At the r²SCAN level, Cs2H2Te in C2/c, No. 15 (+2% biaxial strain in the (010) plane, other dimensions held) shows an elastic strain energy of 2.046 meV/atom and a mean in-plane stress (negative in compression) of 0.442 GPa. According to SevenNet-0 (machine-learned potential), La2Hf2O5Se2 in I4/mmm (-0.75% biaxial strain in the (001) plane) has an elastic strain energy of 0.993 meV/atom and a mean in-plane stress (negative in compression) of -1.138 GPa. According to HSEsol, InGa2 intermetallic in I4/mmm, No. 139 (+3% uniaxial strain along [100]) (remark: doubtful: differences from other cells or methods may come from unequal k-meshes, smearings or other settings) has an elastic strain energy of -2.171 meV/atom and a σ (uniaxial, tension positive) of -1.084 GPa. According to CHGNet 0.3.0 (machine-learned potential), V4ZnAlC2 in P-6m2 (+2% uniaxial strain along [1-100]) has an elastic strain energy of 1.943 meV/atom and a σ (uniaxial, tension positive) of 2.404 GPa. According to SOGGA, BaAg2SiSe2Te2 in Fmm2 (+3% uniaxial strain along [001]) has an elastic strain energy of 1.661 meV/atom and a σ (uniaxial, tension positive) of 0.655 GPa. At the rev-vdW-DF2 level, beta-tellurium dioxide (-4.5% biaxial strain in the (001) plane) (remark: doubtful: two programs disagree under rev-vdW-DF2) shows an elastic strain energy of 16.91 meV/atom. According to PET-OMAD-S (machine-learned potential), RbPbBi intermetallic in P6_3mc, No. 186 (+1% biaxial strain in the (11-20) plane) has an elastic strain energy of 0.557 meV/atom and a mean in-plane stress (negative in compression) of 0.223 GPa. According to r²SCAN, Ba2Sr4N3H3 in C2/m (+1% biaxial strain in the (010) plane) has an elastic strain energy of 0.997 meV/atom and a mean in-plane stress (negative in compression) of 0.763 GPa. According to PET-OMAD-S (machine-learned potential), hexagonal diamond Si in P63/mmc (+1.5% shear strain between [11-20] and [0001]) has an elastic strain energy of 0.587 meV/atom and a σ_shear of 0.624 GPa. According to MACE-MPA-0 (machine-learned potential), sodium lanthanum titanate in P4/mmm, No. 123 (+0.8% uniaxial strain along [110]) has an elastic strain energy of 0.589 meV/atom and a σ (uniaxial, tension positive) of 1.976 GPa. According to r²SCAN, TaW4Cr4 in I4/mmm (+2% biaxial strain in the (001) plane, other dimensions held) (remark: doubtful) has an elastic strain energy of 22.21 meV/atom. At the MACE-MPA-0 (machine-learned potential) level, AuGeSb in F-43m, No. 216 (+3% uniaxial strain along [110], other dimensions held) shows an elastic strain energy of 5.302 meV/atom and a σ (uniaxial, tension positive) of 2.236 GPa. At the PET-OMat-S (machine-learned potential) level, FeRh2S4 (iron rhodium sulfide) in P-1, No. 2 (-1% uniaxial strain along [001]) shows an elastic strain energy of 0.578 meV/atom and a σ (uniaxial, tension positive) of -1.192 GPa. According to PET-OMat-S (machine-learned potential), Ag4Mg5Tl intermetallic in P4/mmm, No. 123 (+4.5% biaxial strain in the (001) plane) has an elastic strain energy of 15.29 meV/atom and a mean in-plane stress (negative in compression) of 2.677 GPa. At the MACE-MPA-0 (machine-learned potential) level, HfZr2Co9 intermetallic in R-3m, No. 166 (+1% biaxial strain in the (0001) plane) shows an elastic strain energy of 2.487 meV/atom and a mean in-plane stress (negative in compression) of 2.917 GPa. According to PET-MAD-S 1.6 (machine-learned potential), BaCF in C2/m (+3% shear strain between [100] and [010]) has an elastic strain energy of 1.609 meV/atom and a σ_shear of 0.752 GPa. At the rVV10 level, C4Br4S3 in P-1, No. 2 (-1.5% biaxial strain in the (010) plane) shows an elastic strain energy of 0.762 meV/atom and a mean in-plane stress (negative in compression) of -0.386 GPa. At the PET-OMAD-S+D3(BJ) (machine-learned potential) level, CuHg2AlTe4 in Pmn21 (-3% uniaxial strain along [100]) shows an elastic strain energy of 3.743 meV/atom and a σ (uniaxial, tension positive) of -1.389 GPa. According to PBEsol, HfZr2TiO8 (hafnium zirconium titanium oxide) in C222, No. 21 (+3% biaxial strain in the (010) plane) has an elastic strain energy of 19.41 meV/atom and a mean in-plane stress (negative in compression) of 7.955 GPa. According to LDA, Co2Pt intermetallic in Cmcm, No. 63 (-3.6% uniaxial strain along [100], other dimensions held) has an elastic strain energy of 21.20 meV/atom and a σ (uniaxial, tension positive) of -16.82 GPa. At the rVV10 level, C4H5NO4Se in P-1 (+2.4% uniaxial strain along [010], other dimensions held) shows an elastic strain energy of 0.386 meV/atom and a σ (uniaxial, tension positive) of 0.452 GPa. According to PET-OMat-S (machine-learned potential), Ge7C in Pmm2, No. 25 (+3% biaxial strain in the (010) plane, other dimensions held) has an elastic strain energy of 18.24 meV/atom and a mean in-plane stress (negative in compression) of 4.387 GPa. According to PET-MAD-S 1.6 (machine-learned potential), Y4Zn4AlPb intermetallic in P4/m, No. 83 (-0.8% biaxial strain in the (100) plane) has an elastic strain energy of 1.045 meV/atom and a mean in-plane stress (negative in compression) of -1.019 GPa. At the MS-B86bl level, Be3Hg3SeTe5 in P3m1, No. 156 (+1% uniaxial strain along [0001]) shows an elastic strain energy of 0.811 meV/atom and a σ (uniaxial, tension positive) of 0.939 GPa. According to SevenNet-l3i5 (machine-learned potential), ZrCo5 intermetallic in F-43m, No. 216 (-3.6% uniaxial strain along [111], other dimensions held) has an elastic strain energy of 15.94 meV/atom and a σ (uniaxial, tension positive) of -11.87 GPa. At the PET-OMat-S (machine-learned potential) level, Ag3Cl5 in C2/m (+2% uniaxial strain along [010]) shows an elastic strain energy of 0.207 meV/atom and a σ (uniaxial, tension positive) of 0.130 GPa. According to PBEsol, Sr4Ca2SnGeSe8 in C2/m (+2.4% shear strain between [001] and [010]) has an elastic strain energy of 2.556 meV/atom and a σ_shear of 1.245 GPa. At the PBEsol level, Ga4Al2PSb5 in P3m1, No. 156 (+2.25% uniaxial strain along [1-100]) shows an elastic strain energy of 3.242 meV/atom and a σ (uniaxial, tension positive) of 1.851 GPa. According to PBEsol, FeSeO in P2_1/c, No. 14 (+1.2% biaxial strain in the (100) plane) has an elastic strain energy of 3.873 meV/atom and a mean in-plane stress (negative in compression) of 4.482 GPa. According to PBEsol, Hf2Co6B (hafnium cobalt boride) in Fm-3m, No. 225 (+1.5% biaxial strain in the (001) plane, other dimensions held) has an elastic strain energy of 7.175 meV/atom and a mean in-plane stress (negative in compression) of 6.905 GPa. According to OFR2, SrPbMo2O8 in I-4 (+0.8% uniaxial strain along [001]) has an elastic strain energy of 0.162 meV/atom and a σ (uniaxial, tension positive) of 0.576 GPa. At the CHGNet 0.3.0 (machine-learned potential) level, SrCuSeF in P4/nmm (+0.75% biaxial strain in the (001) plane) shows an elastic strain energy of 0.408 meV/atom and a mean in-plane stress (negative in compression) of 0.453 GPa.